Simulation summary

formula & space group & system & functional & remark & net reaction energy per atom removed [eV] \\
\hline
bulk solid CoCl$_2$ & R-3m & etch reaction CoCl2(s) + CH3OH(g) → CoCl(OCH3)(g) + HCl(g) & rev-vdW-DF2//r2SCAN+rVV10 & only r2SCAN+rVV10 has a lab check's verdict & 2.39 \\
bulk solid AgCl & Fm-3m & etch reaction AgCl(s) + HNMe2(g) → Ag(NMe2)(g) + HCl(g) & ωB97M-V//r2SCAN+rVV10 & only r2SCAN+rVV10 has a lab check's verdict & 4.25 \\
α-AlF$_3$(01$\bar{1}$2) with one extra AlF$_3$ formula unit & - & reaction Al* + 3 F* + HI(g) → AlF2I(g) + HF(g) at the added Al atom (originally bonded to 5 F), 1.92 nm² cell & RPBE//r2SCAN+rVV10 & r2SCAN+rVV10 missed its lab check on which materials etch & 2.09 \\
HfF$_4$ surface with (100) orientation & - & reaction Hf* + 4 F* + 3 H2(g) → Hf vacancy + HfH3F(g) + 3 HF(g) at a top Hf atom (originally bonded to 6 F), 1.52 nm² cell & RPBE//r2SCAN+rVV10 & r2SCAN+rVV10 missed its lab check on which materials etch & 7.29 \\